Computed values

Formula	Functional	Remark	Result
R-3m Bi2Te3(0001) on Imma MgB7(001)	r2SCAN+rVV10 with HSE06 band edges	-	valence band offset (Bi₂Te₃ relative to MgB₇) 0.512 eV; conduction band offset (Bi₂Te₃ relative to MgB₇) -1.38 eV
F-43m CdTe(110) on Imma MgB7(011)	r2SCAN+rVV10 with HSE06 band edges	-	valence band offset (CdTe relative to MgB₇) -0.380 eV; conduction band offset (CdTe relative to MgB₇) -1.24 eV
zinc telluride (110) on top of zirconium triselenide (001)	r2SCAN+rVV10 with HSE06 band edges	-	valence band offset (ZnTe relative to ZrSe₃) 0.379 eV; conduction band offset (ZnTe relative to ZrSe₃) 1.47 eV
P-4m2 InGaP2(100) [zincblende (110)] on Pm-3m SrTiO3(110)	r2SCAN+rVV10 with HSE06 band edges	-	valence band offset (InGaP₂ relative to SrTiO₃) 2.94 eV; conduction band offset (InGaP₂ relative to SrTiO₃) 1.39 eV
monoclinic HZO(001) [ferroelectric hafnia (100)] on top of manganese(II) fluoride (100)	r2SCAN+rVV10 with HSE06 band edges	-	valence band offset (HfZrO₄ relative to MnF₂) -1.49 eV; conduction band offset (HfZrO₄ relative to MnF₂) -0.590 eV
PrSF(001) on top of cubic cadmium selenide (100)	r2SCAN+rVV10 with HSE06 band edges	4f levels left out	valence band offset (PrSF relative to CdSe) -1.62 eV; conduction band offset (PrSF relative to CdSe) -0.936 eV
barium zinc fluoride (010) on top of copper indium sulfide (101)	r2SCAN+rVV10 with HSE06 band edges	-	valence band offset (BaZnF₄ relative to CuInS₂) -3.73 eV; conduction band offset (BaZnF₄ relative to CuInS₂) 2.25 eV
lutetium nitride (100) on top of aluminum phosphide (100)	r2SCAN+rVV10 with HSE06 band edges	-	valence band offset (LuN relative to AlP) -0.189 eV; conduction band offset (LuN relative to AlP) -1.39 eV